First-principles data

Formula & Symmetry & Case & Functional & ΔE$_{sub}$ [eV] \\
\hline
ferroelectric NbLiO$_3$ & R3c & In replacing Li (In$_\text{Li}$), 1 out of 8 & MACE-MPA-0 (machine-learned potential) & 1.80 \\
211 MAX phase AlV$_2$C & - & Hf replacing vanadium (Hf$_\text{V}$), 1 out of 16 & r2SCAN meta-GGA & 0.34 \\